DFT results

Calculations on the Pd-Pt-In compound Pd4Pt4In (space group I4/mmm, tetragonal) with r2SCAN yield an electrons per atom (filled shells, In 5p) of 2.0 and a band centre from the Fermi level (filled shells, In 5p) of -4.00 eV. With r2SCAN, we obtain for the Zr-Pt-Zn compound Zr2Pt2Zn (space group P4/mbm, tetragonal) a resistivity times mean free path along worst axis of 18.2 ×10⁻¹⁶ Ω m². Calculations on the La-Ni-Ga compound LaNi3Ga2 (space group P6/mmm, hexagonal) with r2SCAN yield a reflectance (450 nm) of 49 %, a reflectance (550 nm) of 54 %, a reflectance (633 nm) of 60 % and a reflectance (650 nm) of 61 %. Calculations on the thallium uranium sulfide Tl3US4 (space group Cmmm, orthorhombic) with r2SCAN+rVV10 yield a shear modulus of 19.3 GPa, a Young's modulus of 49.6 GPa, a Poisson ratio of 0.28, a density of 7.31 g/cm³, a hydrostatic bulk modulus of 37.7 GPa and a universal anisotropy index of 0.65. With r2SCAN, we obtain for WPt3Zn2 (space group P4/mmm) a bulk modulus of 221 GPa. With r2SCAN, we obtain for the Mg-In-Sn compound Mg5In6Sn (space group Immm, orthorhombic) a states at Fermi level with spin-orbit coupling of 0.38 per eV per atom. With r2SCAN, we obtain for the Ca-Pd-Ga compound Ca2Pd2Ga (space group Immm, orthorhombic) a unscreened plasma energy of free electrons of 4.49 eV, a least unscreened plasma energy over polarisations of 2.64 eV, a lowest plasmon of 7.38 eV, a plasmonic quality −ε1/ε2 at 633 nm of 0.65, a sunlight absorbed by an opaque piece of 36 % and a daylight through a 10 nm film of 44 %. Calculations on the Ca-Pd-Pt compound CaPd4Pt2 (space group I4/mmm, tetragonal) with r2SCAN yield an electrons per atom (filled shells, Pd 4d) of 9.4, a band centre from the Fermi level (filled shells, Pd 4d) of -2.44 eV, an electrons per atom (filled shells, Pt 5d) of 9.0 and a band centre from the Fermi level (filled shells, Pt 5d) of -3.18 eV. Calculations on the Mg-Pd-Ga compound MgPd2Ga5 (space group Immm, orthorhombic) with r2SCAN yield a formation energy of -0.34 eV per atom. With r2SCAN, we obtain for YIrAl4 (space group Cmcm) a permittivity at 633 nm (ε1) of -4.1 and a permittivity at 633 nm (ε2) of 21. Calculations on the tantalum cobalt phosphide Ta2Co3P (space group P63/mmc, hexagonal) with r2SCAN yield a colour CIELAB (L*) of 77, a colour CIELAB (a*) of 5, a colour CIELAB (b*) of 1 and a colour CIELAB (C*) of 5. Calculations on the Mg-Hf-Au compound Mg5HfAu6 (space group Immm, orthorhombic) with r2SCAN yield a colour CIELAB (L*) of 90, a colour CIELAB (a*) of -2, a colour CIELAB (b*) of 4 and a colour CIELAB (C*) of 4. With r2SCAN, we obtain for Ni9BiTeS8 (space group P4/mmm, tetragonal) a log moment slope with log volume of 13.0 and a hydrostatic bulk modulus of 94.0 GPa. With r2SCAN, we obtain for the Y-Ni-In compound YNi2In3 (space group P6/mmm, hexagonal) an interband ε2 (3 eV) of 12 and an interband ε2 (5 eV) of 9.4. Calculations on Rh2GeSb (space group Pmn21, orthorhombic) with r2SCAN yield a quadrupole coupling size (Sb) of 166 MHz and a highest NQR line (Sb) of 46.4 MHz. Calculations on Sc4BSeS2 (space group I-4m2) with r2SCAN yield a unscreened plasma energy of free electrons of 3.41 eV, a least unscreened plasma energy over polarisations of 2.95 eV, a lowest plasmon of 12.09 eV, a sunlight absorbed by an opaque piece of 59 %, a daylight through a 10 nm film of 46 % and a width of hyperbolic range of 0.00 eV. With r2SCAN+rVV10, we obtain for C8H12NO5PS2 (space group P21/m, monoclinic) a hole mass (along a) of 5.8 m_e and a hole mass (along b) of 9.3 m_e. Calculations on the Ti-Nb-Mn-Co compound TiNbMnCo (space group P4mm, tetragonal) with r2SCAN yield a colour CIELAB (L*) of 80, a colour CIELAB (a*) of 0.00, a colour CIELAB (b*) of -3 and a colour CIELAB (C*) of 3. With r2SCAN, we obtain for the In-Ga-Al compound In3Ga12Al (space group P4/mmm, tetragonal) a field gradient Vzz (Al) of 0.17 ×10²¹ V/m², a field gradient's asymmetry (Al) of 0.00, a quadrupole coupling size (Al) of 0.590 MHz and a highest NQR line (Al) of 0.177 MHz. Calculations on Ruddlesden-Popper Mn2Gd2BaO7 (space group P42/mnm, tetragonal) with r2SCAN+U yield a permittivity at 633 nm (ε1) of 1.3 and a permittivity at 633 nm (ε2) of 2.2. With r2SCAN, we obtain for Sc3Ir (space group Pnma) a states at the Fermi level of 0.59 per eV per atom. Calculations on the Ti-Zn-Ga compound Ti5ZnGa4 (space group P4/mmm, tetragonal) with r2SCAN yield a shear modulus of 76.4 GPa, a Young's modulus of 190 GPa, a Poisson ratio of 0.24, a density of 6.27 g/cm³, a hydrostatic bulk modulus of 124 GPa and a universal anisotropy index of 0.74. Calculations on Y2B4C (space group Immm) with r2SCAN yield an elastic constant (C11) of 352 GPa, an elastic constant (C12) of 33.9 GPa, an elastic constant (C13) of 97.2 GPa, an elastic constant (C22) of 458 GPa, an elastic constant (C23) of 54.0 GPa and an elastic constant (C33) of 313 GPa. With r2SCAN+U, we obtain for the barium silver neptunium bromide BaAg2NpBr8 (space group P-1, triclinic) a sizes of spin moments (with spin-orbit coupling, Np) of 2.85 μB and a net spin moment (with spin-orbit coupling) of 2.88 μB per formula unit.